Computed values

We ran r2SCAN+rVV10 on a (111)-oriented Pa3PbB surface (space group Pm-3m) and found that its surface energy σ is 1.7 J m⁻².
When RbBF4 (space group P-43m) is calculated with r2SCAN+U, at the ground state's structure, the estimated E_CBM − E_5d for Eu²⁺ is 1.34 eV.